Simulation summary

low-density a-InGaZnO4 (ρ = 5.24 g/cm³), O atom (bonded to 2 In and 1 Ga at 1.89 to 2.14 Å), pristine structure from quench run 1 by LAK on r2SCAN geometries (remark: such values missed their lab check; a learned potential made the glass) → ¹⁷O quadrupole coupling C_Q (eQV_zz/h) 4.38 MHz